At the HSE06+D3(BJ) level, SbAs3P12 (R3m) (remark: doubtful: it includes the strain energy of another functional's geometry) shows an alloy formation enthalpy from the R3m parent compounds AsP₃ and SbP₃ of 5.523 meV atom⁻¹.